1. Ga-Zn-O in the amorphous phase (Ga:Zn at. ratio 2:1), Ga atom (bonded to 5 O at 1.91 to 1.97 Å), quenched, defect-free, sample ID 4: HSE06 on r²SCAN geometries (remark: such values missed their lab check; a learned potential made the glass; the sign means little, as η is near 1) ⁷¹Ga quadrupole coupling C_Q (eQV_zz/h) -13.0 MHz
2. S-site-doped 2H-WS₂ (P63/mmc) with an atomic ratio Se/(S + Se) of 1% (3.7×10²⁰ cm⁻³), bulk layered host at its undoped r2SCAN+rVV10 lattice constants, regularly spaced neutral dopants, without spin-orbit effects: LAK on r²SCAN+rVV10 geometries (remark: not checked against measurements) height of the conduction valley at 0.25 of the K-to-H distance above the conduction band minimum in the pristine host 0.163 eV, doping-induced change in the energy of the electron valley at 0.25 along the K→H line above the conduction band edge 0.009 eV